{"compound": "In12 Mg2 Sn5", "space_group": "C2/m", "method": "r²SCAN", "number of electrons in occupied 5s states per In atom": 1.3, "occupied In 5s band centre relative to EF [eV]": -5.07, "number of electrons in occupied 5p states per In atom": 1.9, "occupied In 5p band centre relative to EF [eV]": -3.35, "number of electrons in occupied 5s states per Sn atom": 1.5, "occupied Sn 5s band centre relative to EF [eV]": -6.79}
{"compound": "Rh5 V1 Zr6", "space_group": "Immm", "method": "r²SCAN", "mean atomic volume [Å3/atom]": 18}
{"compound": "As1 La1 Ru2 Si1", "space_group": "I4mm", "method": "r²SCAN", "bulk modulus B0 [GPa]": 129}
{"compound": "Ca2 Mg1 Sb2", "space_group": "Cmc2_1", "method": "r2SCAN+rVV10", "elastic constant C44 [GPa]": 20.5, "elastic constant C55 [GPa]": 33.3, "elastic constant C66 [GPa]": 36.5}